Calculations on LaCuAuGe2 [F222, no. 22] with DFT-HSE06 yield a density of states within about 0.4 eV of the Fermi energy of 0.215 states/eV per atom.

With optB86b-vdW, we obtain for SrPdMnGe2 [F222, no. 22] a density of states within about 0.4 eV of the Fermi energy of 0.574 states/eV per atom, a spin polarization near the Fermi level of 6.74 % and a maximum local spin moment of 3.074 μ_B.